Simulation summary

- ordered TaW0.5Mo0.5 in Fm-3m: DFT (PBEsol) magnetic moment per atom 0.00 μB per atom
- spinel MgRh2O4: DD-r2SCANH with spin-orbit coupling DD-r²SCANH direct–fundamental gap difference Eg,dir − Eg 0.00 eV
- B33 HfPt in Cmcm: DFT (r2SCAN) resistivity ρ at 300 K 19.9 μΩ-cm
- Pd2AgHg in I4/mmm: linear response in PBEsol electron-phonon coupling strength 0.09
- CsHfF5 in P4/m: r2SCAN+rVV10 average volume per atom 20.2 Å^3/atom
- LiBH3 in Pa-3: DFT (r2SCAN) crystal density 0.96 g cm⁻³, formation energy with respect to competing phases 32 meV per atom, atomization energy per atom 3.31 eV/atom
- Hg2Zn3(CN)4Cl2 in Cm: r2SCAN+rVV10 crystal density 3.38 g cm⁻³, formation energy with respect to competing phases 340 meV per atom, atomization energy per atom 3.98 eV/atom
- KP2N3F2 in P31m: hybrid DFT (HSE06) calculated Eg 6.66 eV
- LaRuRhSi2 in I-4m2: DFT (PBEsol) resistivity ρ at 300 K 19.5 μΩ-cm
- CsCuC2 in P42/mmc: r2SCAN+rVV10 crystal density 3.37 g cm⁻³, formation energy with respect to competing phases 305 meV per atom, atomization energy per atom 4.83 eV/atom
- Th3CoAl3Si2 in P-62m: DFT (r2SCAN) average volume per atom 20.7 Å^3/atom
- LaPS in Pnma: r2SCAN+rVV10 heat of formation -1.87 eV/atom